Simulation summary

Formula; Symmetry; Case; Theory; Remark; Result
Ir; Fm-3m; randomly distributed B interstitials, 2.9 defects per 100 lattice sites, static lattice, directionally averaged; LDA + Kubo-Greenwood on PBEsol geometries; "not checked against measurements; spin-orbit coupling, which is left out, would probably raise it"; "ρ_res 5.3 μΩ·cm; ρ_res/c (c = defect concentration) 1.8 μΩ cm per % of sites"
aqueous Ge–Ge hydrolysis of the germanium model cluster GeH2(GeH3)–GeH3; -; direct mechanism in pure water, no adduct, 3 extra explicit H2O; DLPNO-CCSD(T)/CBS//B3LYP-D4 plus ωB97M-V/SMD solvation; "this method missed its lab check; the change with temperature is unreliable; rough, as its top isn't a saddle; ωB97M-V's barriers for Ge and SiGe are far above those from measured etch rates"; "log10 of the Eyring rate constant per bond (s⁻¹) in pure water at 80 °C -15.5; log10 of the Eyring rate constant per bond (s⁻¹) in pure water at 160 °C -11.5"
α-cristobalite SiO2(101) slab bearing 4.9 single silanols (≡Si-OH) per square nanometer of surface; -; band of the antisymmetric C-H stretch of CH2 bonded to two C (one mode per cell) at the reacting site after the step O-H* + Ru(EtCp)(dmpd) → O-Ru(EtCp)* + Hdmpd (dmpd = 2,4-dimethylpentadienyl), lateral cell size 1.6 nm²; rev-vdW-DF2; "not checked against measurements; the product may have lower forms"; IR intensity per cell from the dynamic dipole normal to the surface 0.3 km/mol
H-covered 4H-SiC(0001) with bilayer steps, apart from the reacting sites; -; reaction SiCl3CH3(g) → SiCl2CH3* + Cl* (dissociative adsorption) at two neighbouring atoms of a step's edge (bare C and bare C), 2.62 nm² slab cell; RPBE//r²SCAN+rVV10; not checked against measurements; "ΔE_ads before reaction (negative if bound) 0.24 eV; energy of reaction, from isolated reactants to product 0.35 eV"
bare molybdenum(110); -; reaction acetone → C3H5O* + H* (by C-H scission), lateral cell area: 1.12 nm²; r²SCAN+rVV10; this method missed its lab check on barriers; apparent barrier (transition state vs. separated reactants) -1.74 eV
gaseous cyclo[C(CH3)(SiH3)CHCHCHCH]; -; -; PBE0-D3(BJ); -; "r_min(C–H) 1.080 angstrom; longest C-H bond length 1.09 angstrom; shortest C-C bond length 1.350 angstrom; length of the longest C-C bond 1.52 angstrom; R(Si-C) 1.92 angstrom; r_min(Si–H) 1.480 angstrom"
surface reaction BBB_ads → B2_ads + B_ads on CoAl(110), Al/Co termination; -; -; RPBE//rev-vdW-DF2; "not checked against measurements; the surface itself rearranges"; Δ_rE for separately adsorbed species 0.92 eV
structurally distorted (100)-oriented cubic TaN with a bare surface; -; Si atom (bonded to N and 3 C) of intact adsorbed SiMe3(NMe2), areal coverage of 0.65 per square nanometer; r²SCAN ΔSCF on r²SCAN+rVV10 geometries; "not checked against measurements; the thin slab distorts; the surface is metastable, as it has a lower form; the slab is probably too thin, so it may be 0.4 eV off; at best metastable, as a reacted form is lower; the hole is probably overscreened in this small cell"; "core-level Si 2p3/2 binding-energy shift (relative to Si bonded to N and 3 C in gaseous SiMe3(NMe2), after adding the adsorbate-free surface's work function) -0.06 eV; final-state (screening) part of the Si 2p3/2 shift (relative to Si bonded to N and 3 C in gaseous SiMe3(NMe2), after adding the adsorbate-free surface's work function) -1.83 eV"
F-terminated amorphous Al2O3 (7.2 F nm⁻²); -; "surface O atom (bonded to 3 Al; 2.4 Å below the adsorbate-free surface's top heavy atom) beside reacted AlMe3 (split into C2H6Al (on F) and CH3 (on Al)), areal coverage of 0.90 per square nanometer"; r²SCAN ΔSCF on r²SCAN+rVV10 geometries; "its lab check passed, but had no case like this; one small patch, and a learned potential made the glass; the surface is metastable, as it has a lower form; other products may be lower"; "O 1s core-level binding energy (CLBE, from the surface's pre-adsorption vacuum level, aligned to one measured peak) 537.82 eV; XPS chemical shift of O 1s from the substrate component 0.10 eV; O 1s core-level shift excluding final-state screening, relative to the same line of the substrate -0.12 eV; final-state contribution to the O 1s core-level shift relative to the substrate peak 0.22 eV"
amorphous In-Ga-Zn-O (In:Ga:Zn = 1:2:1); -; "O atom (neighbours Ga at 1.89 Å (which has 5 O), Ga at 1.98 Å (5 O), In at 2.16 Å (5 O); 2.41 Å from the defect) at interstitial H (charge 0; as H on metal; nearest metals Ga at 1.7 Å, Ga at 2.7 Å, In at 2.9 Å, Ga at 3.0 Å and Ga at 3.1 Å)"; HSE06 on r²SCAN geometries; "a learned potential made the glass; this form is never the stable one in HSE06"; "one-third of the trace of the ¹⁷O hyperfine tensor -18.8 MHz; ¹⁷O hyperfine coupling A_xx (smallest-magnitude principal value) -6.2 MHz; ¹⁷O hyperfine tensor eigenvalue of second-largest magnitude -6.4 MHz; ¹⁷O hyperfine principal value (largest in magnitude) -43.7 MHz"
α-GeTe; R3m; Te-site C, best-case growth conditions for incorporation, μ_C = 0 eV and μ_Te = -0.08 eV with the elemental standard states as zero; r²SCAN+rVV10 with HSE06 band edges + a hydrogenic model with r²SCAN's band mass; not checked against measurements; "formation energy E_f of the defect with charge 0 for a Fermi level at the top of the valence band 3.62 eV; formation energy E_f of the defect with charge -1 for a Fermi level at the top of the valence band 3.62 eV"
gas-phase reaction In(OMe) → InH + HCHO; -; -; r²SCAN-D4//PBE0-D3(BJ); not checked against measurements; reaction enthalpy at 298 K 197.1 kJ/mol
gas-phase dissociative electron attachment e⁻ + GeMeCl → GeMe + Cl⁻; -; -; ωB97M-V//ωB97X-D3(BJ); not checked against measurements; thermochemical threshold E_th(0 K) 0.59 eV
anatase TiO2; I41/amd; Al on Ti's site, charge +1, spin 1, about Cs symmetry, nucleus: O with 3 Ti at 1.91 to 2.02 Å, 2.71 Å from the atom with the most spin, mean of 2 alike; HSE06; a lower, rearranged state exists; p-orbital spin population in the atom's PAW sphere 0.047 electrons
wet-etch step in which H3PO4 in water breaks the Ga-N bond of the GaN cluster model Ga(OH)2(H2O)-NHGa(OH)2(H2O); -; 3 extra explicit H2O, [etchant] = 1 M, incoming ligand coordinates to the metal first; ωB97M-V/SMD//B3LYP-D4; "this method missed its lab check; no saddle was found, so a constrained structure stands in for it; includes the metal's uptake of water; the metal may hold too few waters; forms with a further bridge, which can be much lower, were left out"; G_rel of the 1st TS (forming Ga–O bond, 25 °C, zero at separated reactants) -3.9 kJ/mol
amorphous InGaZnO4 of low density (5.24 g/cm³); -; "O atom (bonded to 3 In and 1 Ga; 2.87 Å from the defect) at interstitial H (charge +1; as a hydroxyl; nearest metals In at 2.6 Å, In at 2.6 Å, In at 2.9 Å, Ga at 3.1 Å and In at 3.1 Å)"; LAK on r²SCAN geometries; "such values missed their lab check; a learned potential made the glass"; C_Q(¹⁷O) 2.07 MHz
otherwise H-covered Si(001)-2×1; -; reaction BH3(g) → BH2* + H* (dissociative adsorption) at the two atoms of one dimer (bare Ge and bare Ge), 2.36 nm² cell; r²SCAN+rVV10; -; "B-Ge internuclear distance across the new bond in the optimized product structure 1.98 angstrom; H-Ge internuclear distance across the new bond in the optimized product structure 1.54 angstrom"
Cl-covered Pt(111) at a coverage of 15.0 Cl atoms/nm², starting from the clean surface; -; lateral cell area of 0.80 nm²; r²SCAN+rVV10; "a rebuilt layer, which a real surface needn't reach; from a provisional projection; r2SCAN+rVV10's magnetism here may be an artefact"; "average Cl-Pt ICOHP for added Cl bonded to 2 Pt (at least one of them more than 0.6 Å above the Cl) -2.61 eV; average Cl-Pt bond order (ICOBI) for added Cl bonded to 2 Pt (at least one of them more than 0.6 Å above the Cl) 0.38"
Cr-for-W substitution in a freestanding 2H-phase WSe2 monolayer; -; -; HSE06; such values missed their lab check; "(1-/2-) defect level above the top of the valence band 2.44 eV; (1-/2-) defect level below the bottom of the conduction band -0.36 eV; ε(-1/-2) vs. vacuum -3.04 eV"
gallium zinc oxide (amorphous, 5 Ga per 1 Zn); -; "Zn atom (bonded to 4 O; 3.95 Å from the defect) at an O vacancy holding two H (charge 0; as two H on metals; the missing O was bonded to 2 Ga and 2 Zn; nearest metals Zn at 1.8 Å, Ga at 2.0 Å, Ga at 2.1 Å, Zn at 2.3 Å and Ga at 3.3 Å)"; r2SCAN; "not checked against measurements; a learned potential made the glass; with the core hole its sign may differ"; "Zn 1s BE shift (initial state only) vs. mean Zn BE of the defect-free film -0.54 eV; defect-induced initial-state shift in the Zn 1s binding energy of the same atom -0.05 eV"
amorphous In-Ga-Zn oxide (In:Ga:Zn = 3:1:2); -; "In atom (neighbours O at 2.12, 2.12, 2.14, 2.16 and 2.18 Å; nearest metal Zn at 3.00 Å), defect-free, quenched sample 7"; r²SCAN ΔSCF; "not checked against measurements; a learned potential made the glass"; In 3d core-level binding energy shift relative to the In average in the defect-free film -0.05 eV
gaseous Mo(acac); -; name: (acetylacetonato)molybdenum; ωB97X-D3(BJ); a ground state's spin is unsure; "smallest molybdenum–oxygen internuclear separation (central atom to ligand) 2.011 angstrom; longest center-to-ligand Mo–O distance 2.214 angstrom; O–Mo–O angle 85 deg"
single Cu atom adsorbed on a pseudomorphic Au bilayer on Ru(0001); -; -; transition-state theory on r²SCAN+rVV10; "not checked against measurements; the added element's arrangement is assumed"; hopping rate per path in the easiest direction at 25 °C 8.2e+10 s⁻¹
gas-phase reaction GaMe(OH)2 → GaMe(OH) + OH; -; -; r²SCAN-D4//PBE0-D3(BJ); not checked against measurements; bond dissociation enthalpy (BDE) at 298 K 422.3 kJ/mol
gaseous Al2(C2H7N2)2(Me)4 in the saturated vapor over solid Al2(C2H7N2)2(Me)4 (C2H7N2 has SMILES CN(C)[NH-]); -; hypothetical molecular crystal built by substitution in the Ga analogue's structure, P-1, 1 f.u. in the primitive cell; rev-vdW-DF2; "this method missed its lab check on differences between like compounds; melting and decomposition are ignored; this method overstates metal-organics' vapor pressures, on average over tenfold; a very soft mode may overstate the entropy and pressure; this functional's sublimation energies depend on the pseudopotentials"; equilibrium mole fraction at the temperature corresponding to a vapor pressure of 1 mmHg 1
polar orthorhombic (Pca21) HfO2 with Fe on 18.8% of the cation sites and compensating vacancies on 4.69% of the O sites; -; fully relaxed, single Hf26Fe6O61 SQS; r²SCAN+rVV10; not checked against measurements; mean electronic dielectric constant 5.02
Si dangling bond (Si_3≡Si•) with added O near the HfO2/Si(001) interface; -; distance from interface 1 0.6 Å, within Si, upper (001) face adjoining HfO2; HSE06; "one site in one model; the passivant also bonds to other atoms"; "net magnetic moment (spin only) in charge state -1 0.00 μB; nearest-neighbour distance of the O atom (O–Si), q = -1 1.598 angstrom; IAO charge of the O atom, charge state -1 -0.87 e"
gas-phase reaction CHCCHCO → CHCCH + CO; -; -; r²SCAN+rVV10//PBE0-D3(BJ); not checked against measurements; reaction enthalpy at 298 K 223.6 kJ/mol
HfZrO4; Cmmm; Hf-site Cr; r2SCAN; -; "Bader charge on Cr for defect charge state q = +2 2.30 e; Bader charge on Cr for defect charge state q = +1 2.21 e; Bader charge on Cr for defect charge state q = 0 2.11 e; Bader charge on Cr for defect charge state q = -1 1.91 e; Bader charge on Cr for defect charge state q = -2 1.58 e; Bader charge on Cr for defect charge state q = -3 1.45 e"
wurtzite Al0.67Sc0.33N(0001) sandwiched between short-circuited W-terminated WN(0001) electrodes; -; abrupt-interface single-domain slab with 8 cation planes, minority cations forming ordered zigzag chains, film lattice imposed in plane on NiAs-type WN; RPBE on r²SCAN+rVV10 geometries; not checked against measurements; out-of-plane electric field E_z inside the film (negative if antiparallel to P) 5.0 MV/cm
amorphous In-Ga-Zn oxide (In:Ga:Zn = 4:2:3); -; random atom, defect-free; r²SCAN ΔSCF; "not checked against measurements; a learned potential made the glass"; "chemical shift of the O 1s binding energy with respect to its average in the defect-free film, averaged over the 4 O atoms bound to 2 In and 1 Zn -0.18 eV; chemical shift of the O 1s binding energy with respect to its average in the defect-free film, averaged over the 3 O atoms bound to 2 In and 2 Zn -0.38 eV; chemical shift of the O 1s binding energy with respect to its average in the defect-free film, averaged over the 5 O atoms bound to 3 In and 1 Zn -0.16 eV; chemical shift of the O 1s binding energy with respect to its average in the defect-free film, averaged over the 7 O atoms bound to 1 In and 2 Ga 0.09 eV; site-averaged O 1s CLS in 1 In + 1 Ga + 1 Zn coordination (9 sites, site BE minus mean O BE in the defect-free film) -0.01 eV; Zn 2p XPS binding-energy shift from the element's mean in the defect-free film (12-site average) 0.13 eV"
gaseous HfBr(NMe2)3⁺; -; doublet, cation of: bromotris(dimethylamido)hafnium; ωB97X-D3(BJ); -; "R_Hf–Br 2.492 angstrom; smallest hafnium–nitrogen internuclear separation (central atom to ligand) 1.983 angstrom; longest center-to-ligand Hf–N distance 2.226 angstrom; Br-Hf-N bond angle (min.) 106 deg; maximum Br-Hf-N angle 118 deg; minimum bond angle θ(N–Hf–N) 99 deg"